Mn1 Pd8 [I4/mmm], neutral interstitial carbon atom, 27-atom supercell by r²SCAN -> density of states N(E) averaged over approximately EF ± 0.4 eV 0.853 states/eV per atom, spin polarization near the Fermi level -6.00 %, net spin magnetisation per cell 16.6 Bohr magnetons, maximum local spin moment 4.112 Bohr magnetons
Hf1 P4 Zr3 [Pm-3m] by LDA -> density of states N(E) averaged over approximately EF ± 0.4 eV 0.463 states/eV per atom
Ag4 Al3 Sr2 Zn1 [P-4m2] by r²SCAN -> density of states N(E) averaged over approximately EF ± 0.4 eV 0.506 states/eV per atom
K4 P2 Pt1 [R-3m] by LDA -> density of states N(E) averaged over approximately EF ± 0.4 eV 0.645 states/eV per atom
D019 WCo3 [P63/mmc], gallium replacing cobalt, 8.33% Ga-doped by LDA -> density of states N(E) averaged over approximately EF ± 0.4 eV 0.864 states/eV per atom, net spin magnetisation per cell 0.000 Bohr magnetons, maximum local spin moment 0.000 Bohr magnetons
Nb1 S6 Te2 W3 [Cm], neutral missing sulfur atom (site 2 of 6), 24-atom supercell by r2SCAN+D3(BJ) -> density of states N(E) averaged over approximately EF ± 0.4 eV 0.316 states/eV per atom
Mo1 Ti3 [Fm-3m] by WC -> density of states N(E) averaged over approximately EF ± 0.4 eV 1.785 states/eV per atom, spin polarization near the Fermi level 5.48 %, maximum local spin moment 0.604 Bohr magnetons
Fe1 La1 Si2 [Cmcm], arsenic replacing silicon (5-fold site), substitution level 1/16 by HSE -> density of states N(E) averaged over approximately EF ± 0.4 eV 0.346 states/eV per atom
O2 Ru1 [Pa-3] by r²SCAN -> density of states N(E) averaged over approximately EF ± 0.4 eV 0.510 states/eV per atom
L12 MnNi3 [Pm-3m], gold replacing manganese, substitution level 1/8 by r²SCAN -> density of states N(E) averaged over approximately EF ± 0.4 eV 0.731 states/eV per atom, spin polarization near the Fermi level -40.82 %, net spin magnetisation per cell 41.01 Bohr magnetons, maximum local spin moment 3.662 Bohr magnetons
Al4 Ca1 Ir2 Rh1 [R-3m] by SOGGA11 -> density of states N(E) averaged over approximately EF ± 0.4 eV 0.269 states/eV per atom
Co1 Ni2 W1 [I-4m2], neutral missing nickel atom (site 1 of 2), 32-atom supercell by GGA-PBEsol -> density of states N(E) averaged over approximately EF ± 0.4 eV 0.791 states/eV per atom